| Compound | Symmetry | System | Functional | Result |
|---|---|---|---|---|
| orthorhombic Al2CoTeO8 | Cmmm | - | r²SCAN | lattice constant a 6.136 Å; lattice constant b 6.355 Å; lattice constant c 5.802 Å |
| tetragonal PbZrO4(110) surface | I41md | 9.8 Å thin film | GGA-PBEsol | surface energy 1.05 J/m² |